* TiSnSb in Fddd: DFT-r2SCAN bare intraband plasma frequency ħω_p 3.27 eV, minimum unscreened plasma energy over polarizations 2.78 eV, position of the lowest plasmon resonance 16.42 eV, solar absorptivity of the opaque material 43 %, daylight transmission at 10 nm thickness 19 %, width of the photon-energy range with hyperbolic dispersion 0.00 eV
* C16H16O14U in P-1, no. 2: r2SCAN+rVV10 n-type DOS effective mass 40 mₑ, effective conduction band density of states (300 K) 6.3e+21 cm^-3, E_CB2 − E_CB1 0.03 eV, hole effective mass 2.4 mₑ, valence-band density-of-states effective mass 3.2 mₑ, valence-band effective DOS at 300 K 1.4e+20 cm^-3
* Mn2Ta2O7 in C2/m: r2SCAN+U shifted to the HSE06 gap photon energy at which the direct absorption coefficient reaches 1 μm⁻¹ 4.32 eV, computed energy difference ΔE (absorption onset minus band gap) 0.13 eV, photon energy at which the direct absorption coefficient reaches 10 μm⁻¹ 4.41 eV, linear absorption coefficient (direct transitions, 589 nm) 0.00 per μm, ideal solar conversion efficiency of a 0.5 micron thick PV cell without phonon-assisted absorption 0.0 %
* La2Pd4InSi3 in P-4m2, no. 115: DFT-r2SCAN DOS at EF 0.54 per eV per atom
* NiHf3S6 in R-3, no. 148: DFT-HSE06 maximum magnitude of the atomic-sphere moment μ(Ni) 0.95 μ_B
* Na2TlPuCl8 in P2/m: r2SCAN+U volume per atom 27.9 Å3/atom
* CuAl in Cm: DFT-r2SCAN avg. Bader charge (Cu) -0.90 e, avg. Bader charge (Al) 0.90 e
* SrPt2InSn in P2_1/m, no. 11: DFT-r2SCAN unscreened plasma frequency 4.18 eV, vF,rms 5.76 ×10⁵ m/s, product of resistivity and mean free path 17.1 ×10⁻¹⁶ Ω m², plasma frequency along the direction where it is lowest 3.36 eV, maximum plasma energy ħω_p 5.00 eV, ρ × λ (best axis) 12.1 ×10⁻¹⁶ Ω m²